1. the gas-phase abstraction Ti(CH3)Cl3 + H → Ti(CH3)Cl2 + HCl: transition-state theory with Eckart tunneling on PBE0-D3(BJ)//ωB97X-D3(BJ) (remark: not checked against measurements; a far lower saddle may exist) log10 k_HPL at 100 °C (k in cm³/molecule/s) -11.2, log10 k_HPL at 200 °C (k in cm³/molecule/s) -10.9, log10 k_HPL at 300 °C (k in cm³/molecule/s) -10.8, log10 k_HPL at 400 °C (k in cm³/molecule/s) -10.7
2. dimerized Si(100) (2×1) carrying 5.1 Br atoms/nm² on former H sites of an adlayer of one H per dimer atom, recoil ejection of Br from the surface, topmost Br, bonded to 1 surface Si atom, initial velocity along the outward normal, 1.18 nm² supercell, T = 0 K: r2SCAN meta-GGA Br–Si bond length to the surface before the recoil 2.23 angstrom, initial Bader charge of the Br recoil atom -0.66 e
3. bare W(110), (cyclopentadienyl)trimethoxohafnium adsorbed on a full inhibitor layer of acetic acid (bound by AcOH → C2H3O2* + ½ H2; 7.4 per nm²), 1.48 nm² cell, gas at 10 Pa: transition-state theory on optB88-vdW//r2SCAN+rVV10 (remark: not checked against measurements; with estimated vibrations) log10 of the equilibrium fractional coverage of the molecular (non-dissociated) precursor state at 250 °C, ignoring its reactions -8.5
4. Ge–Si bond cleavage in Ge(SiH3)(OH)2-SiH3 (a cluster model of SiGe) by F⁻ in aqueous solution, 2 additional explicit water molecules, 1 M etchant, associative mechanism: DLPNO-CCSD(T)/CBS//B3LYP-D4 plus ωB97M-V/SMD solvation (remark: this method missed its lab check; the change with temperature is unreliable; ωB97M-V's barriers for Ge and SiGe are far above those from measured etch rates) log10 of the pseudo-first-order Eyring rate constant per bond in s⁻¹ at 80 °C and 1 mol/L etchant -5.6
5. amorphous InGaZnO4 of low density (5.53 g/cm³), H atom (neighbours In at 1.78 Å (which has 3 O); nearest O at 2.73 and 2.77 Å) at an O vacancy holding one H (charge 0; as H on metal; the missing O was bonded to 4 In; nearest metals In at 2.1 Å, In at 2.2 Å, In at 2.6 Å, In at 2.7 Å and Ga at 3.6 Å): LAK on r2SCAN geometries (remark: a learned potential made the glass; this form is never the stable one in HSE06) s-channel spin population in the atom's projector augmented-wave sphere 0.016 electrons
6. zinc blende Al0.67Sc0.33N with Ti on 2.08% of the cation sites and C on 2.08% of the anion sites, stress-free, one quasi-random Al31Sc16TiCN47 cell: r2SCAN+rVV10 V/N_cation 23.39 Å³
7. monoclinic HfO2 (space group P21/c), Ir on Hf's site: G₀W₀@r2SCAN + r2SCAN relaxation energies (remark: spin-orbit coupling matters here, and is left out; less sure for a partly filled d or f shell; the host's gap may be too narrow; not converged with the cell's size; not checked against measurements) ε(+/0) − Ev 1.77 eV, ε(0/-) − Ev 2.70 eV, ε(-/3-) − Ev 4.55 eV
8. c-boron monoarsenide, P_B: HSE06 hybrid DFT ZPL position for hole capture by a center of charge +1 0.94 eV
9. dissociation of adsorbed MoONCl3 into adsorbed MoOCl3 and N on Mo/N-terminated β-Mo2N(001): rev-vdW-DF2 (remark: the saddle has no imaginary mode on a rigid slab; the program warned about an electronic state) transition-state Mo–N bond length for the bond being broken 2.80 angstrom, net Bader charge on the adsorbate in the activated complex -2.50 e, ΔE_ZPE‡ for the forward reaction -0.01 eV
10. Ru(CH2C(CH)CH2) adsorbed on Ru/Si-terminated CsCl-type RuSi(110): rev-vdW-DF2 (remark: this method missed its lab check) formation energy, ΔE_form, using solid Ru, CH4 gas and H2 gas as references 4.96 eV
11. AlN in the wurtzite structure, stress-free, single domain: HSE06 hybrid DFT elastic stiffness coefficient c11 (Voigt notation) 407 GPa, elastic stiffness coefficient c12 (Voigt notation) 141 GPa, elastic stiffness coefficient c13 (Voigt notation) 109 GPa, elastic stiffness coefficient c33 (Voigt notation) 381 GPa, elastic stiffness coefficient c44 (Voigt notation) 123 GPa
12. the reaction IrCp(CO)2(g) + 5/12 O2(g) → Ir(s) + 5/6 CpH(g) + 17/6 CO(g): rev-vdW-DF2 (remark: this method missed its lab check, putting depositions too far uphill) ΔE_rxn (electronic) 0.44 eV, Gibbs free energy change at 200 °C for gaseous reactants and products each at 1 bar -1.32 eV, Gibbs free energy change at 300 °C for gaseous reactants and products each at 1 bar -1.65 eV, Gibbs free energy change at 400 °C for gaseous reactants and products each at 1 bar -1.98 eV
13. reaction Co(acac)* + H* → Co* + Hacac* on Si-terminated CoSi2(111), Hacac: acetylacetone (enol), acac: acetylacetonate: r2SCAN+rVV10//rev-vdW-DF2 (remark: this method puts whole depositions too far uphill) ΔE of reaction with adsorbates at infinite separation 0.24 eV
14. H2O* + Cl* -> HCl* + OH* on Al/Ni-terminated NiAl (110): optB88-vdW//rev-vdW-DF2 (remark: not checked against measurements) ΔE of reaction with adsorbates at infinite separation 0.56 eV
15. orthorhombic Pca2_1 HfO2 with La and Sc on 3.12% and 3.12% of the cation sites and compensating V_O on 1.56% of the O sites, no applied stress, one quasirandom Hf30LaScO63 supercell, single-domain homogeneous reversal by way of the T phase (P4_2/nmc): DFT (PBEsol) (remark: not checked against measurements; the tetragonal structure is distorted) polarization switching barrier 61.5 meV per formula unit, energy of the switched state relative to the initial state, with the dopant sites unchanged 24.0 meV per formula unit, Ps = ΔP/2 along the c axis 49.5 μC/cm²
16. vacancy-compensated Mg-doped Pca2₁ ZrO2, Mg on 3.12% of cation sites and vacancies on 1.56% of O sites, (111) film, in-plane biaxial strain +3%, a single quasi-random Zr31MgO63 configuration: DFT (PBEsol) (remark: not checked against measurements; the polar phase is strongly distorted) a 5.280 angstrom, b-axis lattice constant 5.123 angstrom, unit-cell dimension along the c axis 5.116 angstrom
17. TiPt3 (space group #221), SISF on (111), R = 1/3[-1-12]: r2SCAN meta-GGA (remark: this method missed its lab check) fault energy per unit area -51.8 mJ/m²
18. gas-phase dissociative ionization e⁻ + InMeBr → InMe⁺ + Br + 2 e⁻: CCSD(T)//ωB97X-D3(BJ) (remark: not checked against measurements) thermodynamic threshold (T = 0 K) 9.59 eV
19. hydrolysis of the Ge-Ge bond in Ge(GeH3)2F-GeH3 (a cluster model of germanium) in aqueous solution, in neat water with 3 additional explicit waters, direct route without adduct formation: r2SCAN-D4/SMD//B3LYP-D4 (remark: this method missed its lab check; a lower path may exist; ωB97M-V's barriers for Ge and SiGe are far above those from measured etch rates) ΔG‡(25 °C, largest rise from reactants or any earlier minimum) 146.2 kJ/mol, lg(k/s⁻¹) per bond from Eyring theory in pure H2O at 25 °C -12.8
20. polar orthorhombic (Pca21) Hf0.5Zr0.5O2 with Sn on 12.5% of the cation sites, stress-free boundary conditions, one quasirandom Hf14Zr14Sn4O64 simulation cell, whole-cell polarization switching that swaps polar and spacer layers: r2SCAN+rVV10 (remark: this method missed its lab check; real films switch at far lower fields) Ec,int from the path's maximum slope, forward direction 10.3 MV/cm, theoretical intrinsic coercivity from the steepest slope of the polarization-reversal path, backward 10.2 MV/cm
21. gas-phase reaction WF6 + SiH(NH2)3 → WHF5 + SiF(NH2)3, second reactant: a molecular model of a hydride on nitride; surface modeled: silicon nitride: r2SCAN-D4//ωB97X-D3(BJ) (remark: not checked against measurements; part of the path wasn't followed, so the barrier may be higher) H(TS) − H(separated reactants) at 298 K on the singlet (S = 0) surface 39.4 kJ/mol
22. 4H-carborundum (space group #186), Ni_Si, 4H polytype, charge +1, spin 1/2, on the hexagonal site of Si, about Cs symmetry, nucleus: Si with 4 C at 1.87 to 1.90 Å, 3.13 Å from the atom with the most spin: r2SCAN on HSE06 geometries (remark: the isotropic part lacks core polarization) isotropic hyperfine constant a(²⁹Si) -14.8 MHz, ²⁹Si anisotropic hyperfine parameter b (with A∥ = a + 2b) -1.97 MHz
23. hydroxylated α-Al2O3(0001), with 15.3 bridging OH per nm², C atom (in C13H17HfO; bonded to 3 H and O) of the adsorbed product of the step O-H* + Hf(MeCp)2Me(OMe) → O-Hf(MeCp)2(OMe)* + CH4, coverage 0.73 per nm²: r2SCAN ΔSCF on r2SCAN+rVV10 geometries (remark: not checked against measurements; the product may have lower forms) core-level C 1s binding-energy shift (relative to C bonded to 3 H and O in gaseous Hf(MeCp)2Me(OMe)) -1.21 eV, initial-state part of the C 1s shift (relative to C bonded to 3 H and O in gaseous Hf(MeCp)2Me(OMe)) -0.35 eV, final-state (screening) part of the C 1s shift (relative to C bonded to 3 H and O in gaseous Hf(MeCp)2Me(OMe)) -0.86 eV
24. bilayer of a-Al2O3 on top of a-InGaZnO4, O atom (bonded to 3 Al at 1.81 to 1.88 Å; 0.6 Å into the amorphous Al2O3 from the interface) in a stack: r2SCAN ΔSCF on HSE06 geometries (remark: atoms' shifts narrowly missed their lab check; one small model of the interface; the band offset between the layers probably has the wrong sign) ΔBE(O 1s) vs. the amorphous InGaZnO4 interior mean 0.28 eV